Computed values

According to PET-OMAD-S+D3(BJ) (machine-learned potential), ordered Cs2Te1.5Se1.5 [P1, triclinic] has a compression modulus of 22 GPa.

At the HSE level, Sc5NO5 [C2/m] shows a calculated band-gap energy of 0.00 eV.

According to optPBE-vdW, ordered Hf1.5Zr0.5CSn [P3m1, trigonal] has an average DOS within approximately ±0.4 eV of the Fermi level of 0.370 states/eV per atom.

According to GGA-PBEsol, the (110) face of Sb2SiZn [I-42d, tetragonal] (t_film = 8.5 Å) (remark: doubtful: the gap is so narrow that the bands may be crossed or inverted) has a calculated lowest direct bandgap of 0.453 eV.

According to GGA-PBEsol, RhS2Te [R-3m, rhombohedral] has an atomic volume of 20.6 Å^3/atom.

At the GGA-PBEsol level, CaGePRh2 [I4mm, tetragonal] shows an average DOS within approximately ±0.2 eV of the Fermi level of 0.509 states/eV per atom, a Voigt–Reuss–Hill shear modulus of 68.14 GPa, a Hill Young's modulus EH of 173.8 GPa, a second-order elastic constant C11 of 218.6 GPa, a second-order elastic constant C12 of 87.16 GPa and a second-order elastic constant C13 of 92.31 GPa.

According to r²SCAN, the (110) face of Ta-W-Mo compound TaW2Mo [Fm-3m, cubic] (t_film = 9.0 Å) (remark: doubtful) has an average DOS within approximately ±0.2 eV of the Fermi level of 0.642 states/eV per atom.

According to PET-OMAD-S (machine-learned potential), Pb3S2Se4Sn3 [P-3m1, trigonal] (remark: without LO-TO splitting) has a highest phonon wavenumber at q = 0 (without LO–TO splitting) of 209 cm^-1.

At the HSE level, molybdenum nickel boride (MoNiB2) [Pnma, orthorhombic] shows an average DOS within approximately ±0.4 eV of the Fermi level of 0.191 states/eV per atom.

At the HSEsol level, the (001) face of FeSi-type GaPd (t_film = 14.6 Å) shows an average DOS within approximately ±0.2 eV of the Fermi level of 0.219 states/eV per atom.

According to HSE, CSn2Y4 [I4/mmm, tetragonal] has a calculated band-gap energy of 0.00 eV.

At the r²SCAN level, Al4As2BPSb2 [Pm, monoclinic] shows a mean Sb NN distance of 2.465 Å and a mean As NN distance of 2.331 Å.

At the GGA-PBEsol level, a neutral Ta antisite on the W site (Ta(W)) in Ta-W-Ru compound TaWRu6 [P4/mmm, tetragonal] (32-atom cell, μi = μi(pure element)) shows a ΔEf of -0.58 eV.

At the r²SCAN level, a neutral Sn monovacancy (V(Sn)) (site 2 of 4) in GeSi9Sn4 [Cm, monoclinic] (42-atom host supercell) shows an average DOS within approximately ±0.4 eV of the Fermi level of 0.160 states/eV per atom.

According to HSE03, stannite Cu2GeSe4Zn [I-42m, tetragonal] has a calculated E_LUMO − E_HOMO of 0.694 eV.

According to HSE, Cu-site Na (Na(Cu)) (site 2 of 2) in copper zinc tin sulfide (Cu2ZnSnS4) [I-4, tetragonal] (1 out of 8) has a calculated largest eigenvalue gap in the neighborhood of the Fermi level of 1.519 eV and a calculated E_LUMO − E_HOMO of 1.519 eV.

At the HSE level, the (010) face of lanthanum ruthenium silicide (LaRuSi2) [P21/m, monoclinic] (t_film = 8.2 Å) shows an average DOS within approximately ±0.2 eV of the Fermi level of 0.320 states/eV per atom.

According to GGA-PBEsol, the (10-10) surface of CoPt2Ni3 [P-3m1] (9.1 Å film) has a surface energy per unit area of 2.20 J m⁻².

According to r²SCAN, a neutral Rh antisite on the Pt site (Rh(Pt)) in Mo-Rh-Pt compound MoRhPt [I4mm, tetragonal] (27-atom host supercell) has an average DOS within approximately ±0.4 eV of the Fermi level of 0.741 states/eV per atom.

At the r²SCAN level, neutral interstitial O (O(i)) in Ta-Nb-Rh compound TaNb2Rh3 [P4/mmm, tetragonal] (24-atom host supercell) shows a largest displacement of a host atom of 0.188 Å.

At the HSE level, the (001) surface of MoCo2 [Cmcm] (6.1 Å film) (remark: doubtful: it includes the strain energy of another functional's geometry) shows a surface energy per unit area of 0.79 J m⁻².

At the GGA-PBEsol level, the Co-Ni-Al compound Co2NiAl5 [R-3m, rhombohedral] shows a compression modulus of 116 GPa.

According to MACE-MPA-0 (machine-learned potential), the Pd-Ag-Al-Ga compound Pd6AgAlGa [Fmm2, orthorhombic] has a compression modulus of 139 GPa.

According to GGA-PBEsol, Ga-site Zn (Zn(Ga)) (5-fold site) in La-Ir-Pt-Ga compound LaIrPtGa2 [Cmme, orthorhombic] (1 out of 12) has a unit-cell parameter a of 6.097 Å, a b-axis length of 6.116 Å, a c of 10.08 Å, an average of the 5 shortest interatomic distances from the doping site of 2.512 Å and a ΔV_atom/V_atom of 0.040 %.